Computed values

Calculations on ZrTiN2 [P2/m] with RPA@r2SCAN yield a ΔE vs. C2 order of 13.53 meV atom⁻¹.

Calculations on Ba2PtCu [R3m] with PBEsol yield a N(E) within ~0.2 eV of E_F of 0.912 states/eV per atom and an average Fermi velocity of 3.038 10⁵ m/s.

With HSE06, we obtain for the Mo-Co-Ag compound Mo₃Co₃Ag₂ [Pmm2] a N(E) within ~0.2 eV of E_F of 0.517 states/eV per atom, a spin polarization around the Fermi energy of 5.31 % and a largest single-site spin moment (m_max) of 2.272 μB.

Calculations on TaS2 [Pa-3] with LDA (remark: doubtful: it includes the strain energy of another functional's geometry) yield a formation enthalpy of -0.81 eV per atom. Experiment gives TaS2 (hexagonal) a formation enthalpy of -354 kJ/mol, or -1.223 eV/atom (298 K).